With rVV10, we obtain for Zr2Mo3Ni in R-3m an energy of formation of -0.14 eV per atom.